{"formula": "BaRuNiAs2", "sg": "I-4m2", "xc": "HSE06", "bulk modulus [GPa]": 85}
{"formula": "In5GaSb6", "sg": "P3m1", "xc": "PET-MAD-S 1.6 (machine-learned potential)", "bulk modulus [GPa]": 44}
{"formula": "YHfNO2", "sg": "I2_12_12_1", "xc": "PBEsol", "bulk modulus [GPa]": 195}
{"formula": "Mg3Zn2O5", "sg": "R-3m", "xc": "PBEsol", "bulk modulus [GPa]": 171}
{"formula": "GaGeSb", "sg": "P-3m1", "xc": "HSE06", "bulk modulus [GPa]": 56}
{"formula": "YInS2", "sg": "R-3m", "xc": "SevenNet-l3i5 (machine-learned potential)", "bulk modulus [GPa]": 36}
{"formula": "Hg4SSe2Te", "sg": "C2/m", "xc": "PET-OMAD-S (machine-learned potential)", "bulk modulus [GPa]": 65}
{"formula": "Ba2La2AgAuSe2Te4", "sg": "Amm2", "xc": "PET-OMAD-S (machine-learned potential)", "bulk modulus [GPa]": 39}
{"formula": "rock-salt LaAs", "sg": "Fm-3m", "xc": "PBEsol", "bulk modulus [GPa]": 71, "measured": "bulk modulus 92 GPa"}
{"formula": "Hf2Nb3Pt", "sg": "R-3m", "xc": "PET-OMAD-S (machine-learned potential)", "bulk modulus [GPa]": 158}
{"formula": "RbCaCO3F", "sg": "P-6m2", "xc": "PBEsol", "bulk modulus [GPa]": 56}
{"formula": "ε-HfH2", "sg": "I4/mmm", "xc": "PBEsol", "bulk modulus [GPa]": 158}